type-I clathrate Ba₄Si₂₃ by r²SCAN -> orientationally averaged coefficient of linear thermal expansion α_L at 300 K from fully quasiharmonic r²SCAN calculations 16.0 ppm/K, fraction of the positive contribution to thermal expansion canceled by modes with negative Grüneisen parameters at 300 K (r2SCAN) 0.00 % [observed: linear thermal expansion coefficient = 12 10⁻⁶/K (type I clathrate, 298 K)]
tetragonal NbAs (1 1 2) (I4₁md) by r²SCAN -> surface energy per unit area 1.92 J m-2
Ba2InO3Cl (P4/nmm) by r²SCAN -> shear elastic modulus 36 GPa, modulus of elasticity 92 GPa
tetragonal La₂MgN₂ (I4/mmm) by r2SCAN, from the optical spectrum -> free-carrier plasma frequency ω_p 3.22 eV
tetragonal Ti₂Si (I4/mmm) by r²SCAN -> magnetization M 0.00 μB per atom
rhombohedral Bi₄Te₃Se₃ (R3m) by r2SCAN+rVV10 -> ρ_calc 7.56 g/cm^3, energy above the lowest-energy combination of other phases 1 meV per atom, energy of cohesion 2.95 eV atom⁻¹
elpasolite K₂NaInF₆ by r²SCAN -> ρ_calc 3.52 g/cm^3, energy above the lowest-energy combination of other phases 10 meV per atom, energy of cohesion 4.04 eV atom⁻¹
NiSi2 (Fm-3m), start: PBEsol by G0W0@PBEsol -> G0W0/PBEsol hot-electron lifetime at 2 eV 10.5 fs, inelastic mean free path λ for electrons at 2 eV from one-shot GW with a PBEsol starting point 8.5 nm, hole lifetime at 2 eV (G0W0 on PBEsol) 14.4 fs, hot-hole inelastic scattering length at 2 eV by G0W0 starting from PBEsol 8.61 nm, inelastic mean free path λ for electrons at 5 eV from one-shot GW with a PBEsol starting point 3.6 nm